Simulation summary

An F atom (in FN; bonded to N) of reacted NF3 (split into FN (on O) and 2 × F (on Zn)) on clean wurtzite ZnO(10-10) (surface coverage 0.75 nm⁻²) was studied in PBEsol ΔSCF on r2SCAN+rVV10 geometries (remark: its lab check passed, but had no case like this; other products may be lower; less sure, as electrons probably drifted into a level that the hole pulls down), where its core-level F 1s binding energy (from the vacuum level of the adsorbate-free surface, calibrated to one measured line) equals 690.63 eV.

An added F atom (bonded to 1 Al at 1.84 Å and 2 Zn at 2.07 to 2.21 Å; 0.3 Å into the amorphous Al2O3 from the interface) at an O vacancy with added F (charge +1; 0.3 Å into the amorphous Al2O3 from the interface) in a stack of amorphous InGaZn₄O₇ with an amorphous Al₂O₃ overlayer was studied in HSE06 ΔSCF (remark: atoms' shifts narrowly missed their lab check; one small model of the interface), where its core-level F 1s binding energy (on a scale that puts the mean O 1s line of the amorphous Al2O3 at 531 eV, calibrated to one measured line of each element) equals 686.27 eV.